| Compound | Case | Theory | Remark | Result |
|---|---|---|---|---|
| SiH4(ads) on TaSi2(10-12) (Si-term., 7.9 CH3O/nm² preadsorbed) | slab area 1.53 × 10⁻¹⁴ cm² per cell | RPBE//rev-vdW-DF2 | the same calculation in rev-vdW-DF2 missed its lab check on clean surfaces; the surface itself rearranges; the layer rearranges into a lower form than its reference; an adsorbed state may be short-lived; it may split as it lands; the layer has a lower arrangement that the search missed; the search may have missed a lower arrangement of the layer; may include a further rebuilding of the surface; the clean surface was searched harder than the layer; it binds differently on the clean surface | adsorption energy relative to that on the clean surface (positive = destabilized) 0.31 eV |
| α-cristobalite SiO2(101) with 4.9 single silanols per nm² | C atom (in C6H18SbSi2Sn; bonded to 3 H and Si; one of 6 alike) of the adsorbed product of the step O-SnCl* + Sb(SiMe3)3 → O-Sn(Sb(SiMe3)2)* + SiMe3Cl (earlier: SnCl2 binds at O-H and loses Cl as HCl), coverage 0.61 per nm² | r²SCAN on r²SCAN+rVV10 geometries | the product may have lower forms | ground-state QTAIM charge of C -0.71 e; range of initial-state C 1s core-level shifts among like atoms (max − min) 0.31 eV |
| +1.5% biaxially strained clean GaN(10-10) | reaction NH3(g) → NH2* + H* (dissociative adsorption; NH2 goes to the Ga atom and H to the N atom) at two bonded surface atoms (bare Ga and bare N), slab model with a 1.35 nm² lateral cell | r²SCAN+rVV10 | - | Bader charge on the reacting Ga atom in the transition state 1.68 e; Bader charge on the reacting H atom in the transition state 0.49 e |
| As dangling bond (back-bonded to two Ga) near the Al2O3/As-terminated GaAs(001) interface | 0.7 Å into the GaAs from interface 1, the upper As-terminated (001) face of GaAs against Al2O3, total charge 0, reaction: among the atoms of As-H + HF, a step that breaks As-H and F-H and forms As-As and H-H | HISS | one path at one site in one model; a more direct path may be much lower; a doubtful saddle; no saddle lies above both ends; not checked against measurements | reverse barrier 1.41 eV |
| Mg at the Σ5 (310)[001] symmetric tilt grain boundary in fcc Rh | one solute atom per 0.91 nm² | r2SCAN meta-GGA | not checked against measurements | ΔE_seg,FS from substitutional bulk Rh, minimum-energy site on either fracture surface, negative if bound -1.17 eV |
| hydroxyl-terminated α-Al2O3(0001) at a bridging OH coverage of 15.3 nm⁻² | intact adsorbed HF, θ = 0.73 nm⁻² | r²SCAN on r²SCAN+rVV10 geometries | - | vacuum level with the adsorbate relative to that of the adsorbate-free surface 0.51 eV |
| Co(0001) (clean surface) | C atom (in C4O4W; bonded to O and W, and to 2 Co of the surface) of the adsorbed product of the step W(CO)5* → W(CO)4* + CO* (earlier: W(CO)6 dissociates at its bond to CO), θ = 1.19 nm⁻² | RPBE ΔSCF on r²SCAN+rVV10 geometries | its lab check passed, but had no case like this; the product may have lower forms | C 1s binding energy (referenced to the Fermi level, calibrated to one measured line) 285.05 eV |
| rock-salt MgO | Pd_{Mg} center, charge +1, spin 1/2, about D4h symmetry, nucleus: O with 1 Pd at 2.05 Å and 5 Mg at 2.12 to 2.19 Å, 2.05 Å from the atom with the most spin, mean of 4 alike | DD-PBE0 on HSE06 geometries | - | isotropic hyperfine parameter a for ¹⁷O -12.8 MHz; axial component of the ¹⁷O hyperfine tensor, (A∥ − A_iso)/2 -3.76 MHz; ¹⁷O CQ -5.94 MHz; net spin within the atom's Voronoi cell 0.016 electrons |
| H-terminated Si(100)-(2×1) (one H per dimer atom) | etch step (*Si)2(*SiH)Si• + Cl2(g) → (*Si)2(*SiH)SiCl + Cl(g) (the dangling bond taking Cl from Cl2), simulation box with 1.18 nm² in-plane area | RPBE//r²SCAN+rVV10 | r2SCAN+rVV10 missed its lab check on barriers; semilocal DFT tends to lower or remove radicals' barriers; without the halogen atom's spin-orbit coupling | transition-state energy relative to the separated reactants 0.24 eV |
| wurtzite ZnO with Ce on 2.08% of the cation sites and compensating vacancies on 2.08% of the cation sites | stress-free, one quasi-random Zn46CeO48 cell | r2SCAN meta-GGA | not checked against measurements | kt2 (electromechanical coupling) 8.2 % |
| polar orthorhombic (Pca21) Hf0.25Zr0.75O2 with Gd on 6.25% of the cation sites and compensating vacancies on 1.56% of the O sites | stress-free, one quasi-random Zr23Hf7Gd2O63 cell | r²SCAN+rVV10 | not checked against measurements | polycrystalline bulk modulus in the Hill approximation 206 GPa; shear modulus (Voigt–Reuss–Hill average) 102 GPa |
| gaseous FeCpMe(CO)2⁻ | doublet, anion of: dicarbonyl(cyclopentadienyl)(methyl)iron | ωB97X-D3(BJ) | - | cyclopentadienyl ligand spin population from Hirshfeld analysis 0.12; Hirshfeld spin population on the methyl ligand -0.04; lowest net spin Nα − Nβ on one CO ligand (Hirshfeld partitioning) -0.04; highest Hirshfeld spin density on any one CO ligand 0.13 |